DFT results

formula & space group & system & theory & strain energy E$_s$ [meV/atom] & average in-plane stress (tensile positive) [GPa] \\
\hline
L12-ordered Fe$_3$Pt & - & +2% biaxial strain in the (001) plane, other dimensions held & CHGNet 0.3.0 (machine-learned potential) & 3.590 & 3.119 \\
orthorhombic ordered Zr$_{0.25}$Ti$_{0.75}$O$_2$ & No. 21 & +3% biaxial strain in the (010) plane & LDA+U & 21.49 & 9.528 \\